BLYP predicts that Ta3NbO10 (Pm) has a hole mass (harmonic mean over directions) of 5.138 m_e and an energy of mixing from Ta2O5 and Nb2O5 in the Pbam structure of 0.751 meV/atom. SOGGA gives HfSnPtSe6 (R3) a hole mass (harmonic mean over directions) of 0.514 m_e. EV93 predicts that Cs3KAg2SbAs (Pm) has a hole mass (harmonic mean over directions) of 1.982 m_e. DFT-PBEsol gives Li5AgO4 (C2/m) (remark: doubtful) a hole mass (harmonic mean over directions) of 3.971 m_e. EV93 predicts that In2V2O7 (C2/m) (remark: doubtful: the gap is so narrow that the bands may be inverted) has a hole mass (harmonic mean over directions) of 1.377 m_e. DFT (LDA) predicts that In2S5 (C2/m) (remark: doubtful) has a hole mass (harmonic mean over directions) of 1.585 m_e. optB88-vdW predicts that Cd2Mg5ZnTe8 (Amm2) has a hole mass (harmonic mean over directions) of 0.323 m_e. GAM gives Pb5S3SeTe (Imm2) a hole mass (harmonic mean over directions) of 0.141 m_e. AK13 gives In4SiGeS10 (P1) (remark: doubtful) a hole mass (harmonic mean over directions) of 1.619 m_e. DFT-PBEsol gives Al3GaO4 (C2) a hole mass (harmonic mean over directions) of 1.056 m_e, a shear modulus (Hill average) of 55.53 GPa, a Young's modulus (Hill average) of 140.5 GPa, a highest zone-centre vibration of the computed cell of 705.0 cm⁻¹, an energy of mixing from GaO and AlO in the Immm structure of -27.87 meV/atom and a Poisson's ratio (Hill average) of 0.265. DFT-PBEsol gives SrCuTaS4 (P2_1/m) (remark: doubtful) a hole mass (harmonic mean over directions) of 2.233 m_e. HISS predicts that CoTeBr (R3m) has a hole mass (harmonic mean over directions) of 0.693 m_e. vdW-DF predicts that PbF3 (I4/mmm) (remark: doubtful) has a hole mass (harmonic mean over directions) of 0.934 m_e. rMS-RPBEl gives RbAgS3 (C2/c) a hole mass (harmonic mean over directions) of 2.717 m_e. DFT-PBEsol predicts that Ca6Si2SO (C2/m) has a hole mass (harmonic mean over directions) of 0.199 m_e, a shear modulus (Hill average) of 23.11 GPa, a Young's modulus (Hill average) of 60.28 GPa, a highest zone-centre vibration of the computed cell of 347.2 cm⁻¹, a Poisson's ratio (Hill average) of 0.304 and a longitudinal speed of sound in a polycrystal of 5.827 km/s. DFT-r2SCAN gives NaLuPo2 (R-3m) a hole mass (harmonic mean over directions) of 0.231 m_e.